Simulation summary

r²SCAN predicts that Ti6V3WSi6 [P312] has a ΔEf of -0.76 eV atom⁻¹.
LDA gives calcia a ΔEf of -3.32 eV atom⁻¹. In the lab, it shows a formation enthalpy of -635.09 kJ/mol.
LDA gives CuSn3O4 [I4mm] a ΔEf of -1.27 eV atom⁻¹.
LDA predicts that tetragonal intermetallic CuAuSn [I4/mmm] has a ΔEf of -0.07 eV atom⁻¹.
GGA-PBEsol gives Ca2Ir3O8 [R-3m] a ΔEf of -1.53 eV atom⁻¹.
rev-vdW-DF2 predicts that a two-dimensional crystal of monoclinic Bi2Sb2SeTe5 [C2/m] (number of layers: 1) has a ΔEf of -0.13 eV atom⁻¹.
optB88-vdW predicts that PdNiGe2 [Pmc21] (remark: doubtful: it includes the strain energy of another functional's geometry) has a ΔEf of -0.27 eV atom⁻¹.
GGA-PBE predicts that monoclinic Ge2BiSbTeSe4 [Cm] has a ΔEf of -0.21 eV atom⁻¹.
r2SCAN+D3(BJ) gives rhombohedral indium monotelluride [R3m] (remark: doubtful: it includes the strain energy of another functional's geometry) a ΔEf of -0.44 eV atom⁻¹. As measured, InTe (I4/mcm) has a formation enthalpy of -17.2 kcal/mol, or -0.373 eV/atom (298 K).
PBE+D4 gives a two-dimensional crystal of AlB2N3 a ΔEf of -1.00 eV atom⁻¹.
GGA-PBEsol gives trigonal Pb3S2Se [P-3m1] a ΔEf of -0.55 eV atom⁻¹.
AM05 predicts that GeAs [I4mm] (remark: doubtful: it includes the strain energy of another functional's geometry) has a ΔEf of 0.03 eV atom⁻¹.